Simulation summary

According to r2SCAN+rVV10 with HSE06 band edges, a MgCl₂ (0001)/Be₂C (111) heterostructure has a VBO (film relative to the substrate) of -5.34 eV and a CBO (film relative to the substrate) of -0.247 eV.